Simulation summary

Al ad-cluster of 4 atoms on W(110), adsorption only, no surface reaction by r2SCAN+rVV10 (remark: this method missed its lab check) → energy of the heaped or upright form less the flat-lying form 1.65 eV